rhombohedral MoO6Sc3 in R-3, #148 was studied in HSE, where its phonon mean free path at 50% cumulative lattice thermal conductivity at room temperature (BTE, HSE06) equals 62.3 nm, its four-phonon scattering fraction for heat-carrying phonons at room temperature (BTE, HSE06) equals 2.5 % and its increase in lattice thermal conductivity on isotopic purification at room temperature (HSE06) equals 1.18 %.
Within HSE, monoclinic Ca2LaO6Ru in Pc, #7 is found to have a phonon mean free path at 50% cumulative lattice thermal conductivity at room temperature (BTE, HSE06) of 27.1 nm and a four-phonon scattering fraction for heat-carrying phonons at room temperature (BTE, HSE06) of 11.7 %.
inverse spinel Fe2NiO4 in Imma, #74 was studied in HSE, where its phonon mean free path at 50% cumulative lattice thermal conductivity at room temperature (BTE, HSE06) equals 195.0 nm and its four-phonon scattering fraction for heat-carrying phonons at room temperature (BTE, HSE06) equals 4.2 %.